Simulation summary

Within PBE0-D3(BJ) on r2SCAN+rVV10 geometries, one HCl molecule in low-density non-crystalline SiO₂ (at one cell's lowest site, centred 3.28 Å from the nearest atom of the undisturbed glass, closest contact H to O 2.03 Å) (remark: not checked against measurements; the glass is a bond-switching model) is found to have a solution energy (from the free gas, negative if bound) of -0.41 eV.
Within DD-PBE0 on r2SCAN+rVV10 cells, amorphous GeS2 (remark: a learned potential made the glass) is found to have a computed gap with tail states of 2.92 eV.
Within LAK ΔSCF on r2SCAN geometries, an O atom (of a hydroxyl; neighbours In at 2.17 Å (which has 5 O), In at 2.24 Å (6 O), In at 2.33 Å (6 O); H at 0.977 Å; 0.98 Å from the defect) at interstitial H (charge +1; as a hydroxyl; nearest metals In at 2.5 Å, In at 2.6 Å, In at 2.8 Å, Ga at 3.1 Å and In at 3.1 Å) in amorphous multicomponent oxide with In, Ga and Zn cations in a mole ratio of 4:1:1 (remark: a learned potential made the glass; without the cell's charged background, about 0.2 eV higher per unit of positive charge) is found to have a core-level O 1s binding-energy shift (relative to its element's mean in the defect-free film) of 2.12 eV.
the gas-phase reaction SiH3(SiMe3) → SiH2 + SiHMe3 was studied in ωB97M(2)//PBE0-D3(BJ), where its reaction enthalpy at 298 K equals 218.6 kJ/mol.
A C atom (in C4H9S; bonded to 3 H and C) of reacted BuSH (split into C4H9S (on Co) and H (on Co)) on bare Co(0001) (coverage 1.19 per nm²) was studied in r2SCAN on r2SCAN+rVV10 geometries (remark: other products may be lower; the hole is probably overscreened in this small cell), where its Bader charge of C (with the core hole, counting its charge) equals -1.11 e and its adsorbate's gain of Bader electrons with the core hole (which overstates the charge transfer) equals 0.38.
The reaction Mo(C6H6)2 → Mo(C6H6)* + C6H6 on amorphous Al2O3 with 7.2 OH per nm² (1.11 nm² cell) was studied in HSE06-D3(BJ)//r2SCAN+rVV10 (remark: r2SCAN+rVV10 missed its lab check on barriers; a higher saddle may lie on the way; a lower path may exist; one patch of a glass that a learned potential made; the slab has a lower form), where its activation barrier (from the adsorbed state) equals 1.85 eV.
the reaction CH2NH2* → CH2NH* + H* on Si-terminated ZrSi2(021) (axes c < a < b) was studied in rev-vdW-DF2 (remark: this method missed its lab check), where its activation barrier from the adsorbed reactant equals 1.30 eV.
Within rev-vdW-DF2//r2SCAN+rVV10, the reaction WF6 → WF5* + F* on amorphous HfO2 with 6.7 OH per nm² (1.19 nm² cell) (remark: r2SCAN+rVV10 missed its lab check on barriers; a higher saddle may lie on the way; includes a rearrangement of the surface; one patch of a glass that a learned potential made; other bonds change too) is found to have an activation barrier (from the adsorbed state) of 0.66 eV.
Within HSE06 on r2SCAN geometries, an In atom (bonded to 5 O at 2.09 to 2.19 Å) in amorphous multicomponent oxide with In, Ga and Zn cations in a mole ratio of 1:1:4 (defect-free, quenched sample 4) (remark: such values missed their lab check, which had only other elements; a learned potential made the glass) is found to have a quadrupole coupling C_Q of ¹¹⁵In of 318 MHz.
Sn-site Sb in free-standing SnO single layer was studied in r2SCAN+rVV10 (remark: a further charge may be stable), where its most stable charge with Fermi level in mid gap equals 1 e.
The reaction AlI2* + F* + HI(g) → AlI3* + HF(g) at a top Al atom (originally bonded to 5 F) on amorphous AlF₃ model (1.39 nm² cell) was studied in rev-vdW-DF2//r2SCAN+rVV10 (remark: not checked against measurements; a state may be metastable; one site of one small amorphous model), where its reaction energy of the ligand's uptake equals 1.38 eV.
Within PBE0-D3(BJ)//ωB97X-D3(BJ), the pre-reaction complex of the gas-phase reaction C₆H₅NH₂ + Si(OCH₃)(OSiH₃)₃ → CH₃OH + Si(OSiH₃)₃(NHC₆H₅) (singlet; second reactant: a molecular model of a methoxy group; surface modeled: silica) (remark: not checked against measurements) is found to have an enthalpy at 298 K relative to the separated reactants of -30.2 kJ/mol.
Within LAK on r2SCAN geometries, an In atom (bonded to 4 O; to 5 O without the defect; 2.07 Å from the defect) at an O vacancy (charge 0; the missing O was bonded to 1 In, 1 Ga and 1 Zn; nearest metals Ga at 1.5 Å, Zn at 1.6 Å, In at 2.1 Å, In at 3.2 Å and In at 3.4 Å) in amorphous multicomponent oxide with In, Ga and Zn cations in a mole ratio of 4:2:3 (remark: such values missed their lab check, which had only other elements; a learned potential made the glass) is found to have a quadrupole coupling C_Q of ¹¹⁵In of -296 MHz.
BC* dissociation into B* and C* on Rh(111) was studied in optB88-vdW//rev-vdW-DF2 (remark: the same calculation in rev-vdW-DF2 missed its lab check), where its activation barrier from the adsorbed reactant equals 0.84 eV.
Within r2SCAN ΔSCF, a Ga atom (neighbours O at 1.85, 1.86 and 1.97 Å; H at 1.55 Å; nearest metal Ga at 2.99 Å; 1.55 Å from the defect) at interstitial H (charge -1; as H on metal; nearest metals Ga at 1.6 Å, Zn at 2.9 Å, Ga at 3.2 Å, In at 3.2 Å and Ga at 3.3 Å) in InGaZnO₄ with an amorphous structure (remark: not checked against measurements; a learned potential made the glass; usually not the lowest form at this charge; without the cell's charged background, about 0.2 eV higher per unit of positive charge) is found to have a core-level Ga 2p binding-energy shift (relative to its element's mean in the defect-free film) of -0.19 eV.
An In atom (bonded to 6 O at 2.15 to 2.28 Å) in amorphous multicomponent oxide with In, Ga and Zn cations in a mole ratio of 5:1:3 (defect-free, quenched sample 3) was studied in DFT-r2SCAN (remark: such values missed their lab check, which had only other elements; a learned potential made the glass; the sign means little, as η is near 1), where its quadrupole coupling C_Q of ¹¹⁵In equals -59 MHz and its field-gradient asymmetry η equals 0.95.
a polar o-phase (Pca21) Hf₀.₅Zr₀.₅O₂ (111) film with 5 layers of metal ions and vacuum on both sides (polar axis c, Hf and Zr in alternate planes, with 1 × (O added as a peroxide) on each face per 45 Å² cell) was studied in r2SCAN+rVV10 (remark: not checked against measurements), where its mean bond length of O bound to 2 cations (at the polarization's negative face) equals 2.00 Å, its mean Bader charge of O bound to 2 cations (at the polarization's negative face) equals -1.27 e, its mean bond length of O bound to 3 cations (at the polarization's negative face) equals 2.14 Å, its mean Bader charge of O bound to 3 cations (at the polarization's negative face) equals -1.32 e, its mean bond length of O bound to 4 cations (at the polarization's negative face) equals 2.21 Å and its mean Bader charge of O bound to 4 cations (at the polarization's negative face) equals -1.33 e.
dissociative electron ionisation of an isolated YS molecule (products: Y, S⁺, 2 e⁻) was studied in r2SCAN-D4//ωB97X-D3(BJ) (remark: not checked against measurements; an atom's spin-orbit lowering may be too small), where its thermochemical threshold energy at 0 K equals 15.94 eV.
Within DFT-HSE06, wurtzite Al0.67Sc0.33N with Ti on 2.08% of the cation sites and C on 2.08% of the anion sites (stress-free, one quasi-random Al31Sc16TiCN47 cell) (remark: not checked against measurements) is found to have a lattice constant a of 3.274 Å and a lattice constant c of 4.982 Å.
Within PBE0-D3(BJ) on r2SCAN+rVV10 geometries, one H2O molecule in amorphous-phase Y₂O₃ (at one cell's lowest site, centred 2.45 Å from the nearest atom of the undisturbed glass, closest contact H to O 1.54 Å) (remark: not checked against measurements; a learned potential made the glass; for the intact gas, which may also react with the glass) is found to have a solution energy (from the free gas, negative if bound) of -1.17 eV.
Within DFT-HSE06, wurtzite AlN with In on 25% of the cation sites (stress-free, one quasi-random Al36In12N48 cell, single domain) (remark: not checked against measurements) is found to have a piezoelectric constant e33 of 1.34 C/m², a piezoelectric constant e31 of -0.59 C/m², a piezoelectric constant e15 of -0.37 C/m² and a piezoelectric constant e31,f of a clamped film of -1.00 C/m².
Within DFT-PBEsol, Al-doped rutile TiO₂ with 2 Al replacing Ti and 1 O vacancy per 8 formula units (lowest arrangement found, (110) film strained 50% of the way to the lattice of SnO2, space group P1, the ideal rutile cell's axes a ≤ b) (remark: not checked against measurements; functionals disagree on whether it's polar; the cell is polar, so this may be a frozen ferroelectric's response; its symmetry isn't settled; undoped rutile TiO2 comes out much too soft; includes local shifts around the defects) is found to have an ionic polarization from formal charges of 23.9 μC/cm².
Within ωB97X-D3(BJ), the TS for the homogeneous vapor-phase exchange of ligands that converts RhCl(CO)₂ and SiH₂Cl₂ into RhH(CO)₂ and SiHCl₃ (singlet path, step 2 of 2) is found to have a Si-Cl distance (bond that the reaction forms) of 2.16 Å and a Si-Cl Mayer bond order (bond that the reaction forms) of 0.85.
An H atom (neighbours Ga at 1.70 Å (which has 3 O), Zn at 1.70 Å (3 O); nearest O at 2.61 and 2.76 Å) at an O vacancy holding one H (charge 0; as H on metal; the missing O was bonded to 2 Ga and 2 Zn; nearest metals Zn at 1.9 Å, Ga at 2.1 Å, Ga at 2.1 Å, Zn at 2.3 Å and Zn at 3.2 Å) in amorphous gallium-zinc oxide (1:1 Ga:Zn) was studied in LAK on r2SCAN geometries (remark: not checked against measurements; a learned potential made the glass; this form is never the stable one in HSE06), where its isotropic ¹H hyperfine coupling equals 28.6 MHz, its principal ¹H hyperfine value (smallest in size) equals 26.1 MHz, its principal ¹H hyperfine value (middle in size) equals 26.4 MHz and its principal ¹H hyperfine value (largest in size) equals 33.2 MHz.
The carbon-carbon pair (Cᵢ–C_Si) in 4H-SiC (4H polytype, charge +2, Cs symmetry, local vibrational mode: the 5th highest of 5, mostly of atoms other than the defect's C and C, in a phonon gap) was studied in DFT-r2SCAN, where its share of the mode's kinetic energy (on a C 1.47 Å from the defect's C, the higher in share of 2 such) equals 0.25, its share of the mode's kinetic energy (on a C 1.46 Å from the defect's C, the higher in share of 2 such) equals 0.15, its share of the mode's kinetic energy (on a C 1.46 Å from the defect's C, the lower in share of 2 such) equals 0.14 and its share of the mode's kinetic energy (on a C 1.47 Å from the defect's C, the lower in share of 2 such) equals 0.12.
Within HSE06 ΔSCF, an N atom (bonded to 3 Si at 1.75 to 1.81 Å; 1.2 Å into the amorphous Si3N4 from the interface) in a stack of Si₃N₄/Si(111) stack (remark: atoms' shifts narrowly missed their lab check; one small model of the interface) is found to have a core-level N 1s binding-energy shift (relative to the mean line inside the amorphous Si3N4) of -0.34 eV.
A substitutional fluorine impurity at the oxygen site in rutile SnO₂ (charge +1) was studied in DFT-r2SCAN, where its distance from F to Sn (the nearest Sn) equals 2.18 Å, its stretching force constant between F and Sn (the nearest Sn) equals 2.1 eV/Å², its distance from F to Sn (the 2nd to 3rd nearest Sn) equals 2.21 Å, its stretching force constant between F and Sn (the 2nd to 3rd nearest Sn) equals 1.7 eV/Å², its distance from F to O (the nearest O) equals 2.59 Å and its stretching force constant between F and O (the nearest O) equals 3.5 eV/Å².
gaseous YCl3(C2H4)⁻ (doublet, anion of: trichloro(ethylene)yttrium) was studied in ωB97X-D3(BJ), where its shortest Y-Cl distance (center to ligand) equals 2.523 Å, its longest Y-Cl distance (center to ligand) equals 2.534 Å, its shortest Y-C distance (center to ligand) equals 2.494 Å, its longest Y-C distance (center to ligand) equals 2.519 Å, its smallest C2H4-Y-Cl angle equals 105 degrees and its largest C2H4-Y-Cl angle equals 112 degrees.
Within r2SCAN+rVV10, a T-phase (P42/nmc) ZrO₂ (101) film with 5 layers of metal ions and vacuum on both sides (indexed on a 3.6 × 3.6 × 5.2 Å cell, with 4 H2O taken up on each face per 45 Å² cell) (remark: not checked against measurements) is found to have a mean cation Bader charge in cation layer 1 (counted from the surface, mean of both faces) of 2.69 e, a mean cation Bader charge in cation layer 2 (counted from the surface, mean of both faces) of 2.69 e and a mean cation Bader charge in cation layer 3 (counted from the surface, mean of both faces) of 2.69 e.
Within PBEsol ΔSCF on r2SCAN+rVV10 geometries, an O atom (bonded to H and C) of intact adsorbed acetic acid on uncovered (100) face of Si₀.₅Ge₀.₅, reconstructed into asymmetric dimers with primitive (2×2) periodicity (coverage 0.82 per nm²) (remark: one random arrangement of the alloy; less sure, as electrons probably drifted into a level that the hole pulls down) is found to have a core-level O 1s binding energy (from the vacuum level of the adsorbate-free surface, calibrated to one measured line) of 538.85 eV.
SiH3(NMe2) adsorbed on bare RuAl(110) (coverage 1.00 per nm², intact) was studied in r2SCAN+rVV10 (remark: this method missed its lab check; at best metastable, as a reacted form is lower in r2SCAN+rVV10), where its adsorption energy (negative if bound) equals -1.15 eV.
Within HSE06-D3(BJ)//r2SCAN+rVV10, (ethylcyclopentadienyl)(pyrrolyl)ruthenium adsorbed on a full inhibitor layer of acetylacetone (enol) (bound by Hacac + NH2* → C5H7O2* + NH3; 3.4 per nm²) on amorphous Si3N4 with 4.3 NH2 and 4.3 NH per nm² (1.16 nm² cell) (remark: not checked against measurements; one patch of a glass that a learned potential made; the slab has a lower form) is found to have a molecular adsorption energy (negative if bound) of -0.74 eV.